DFT results

free-standing (011) slab of polar orthorhombic (Pca21) ZrO<sub>2</sub> with 8 cation layers, polar axis c, 1×2 cell, with 1 × (OH⁻ added on the positive face and H⁺ added on the negative face) per 76 Å² cell by r2SCAN+rVV10 (remark: not checked against measurements) => effective coordination number in cation layer 7 (counted from the polarization's positive face) 6.3, effective coordination number in cation layer 8 (counted from the polarization's positive face) 5.3
free-standing (110) slab of polar orthorhombic (Pca21) Hf<sub>0.5</sub>Zr<sub>0.5</sub>O<sub>2</sub> with 7 cation layers, polar axis c, Hf and Zr in alternate planes, bare by r2SCAN+rVV10 (remark: not checked against measurements) => effective coordination number in cation layer 7 (counted from the face with the higher vacuum level) 5.3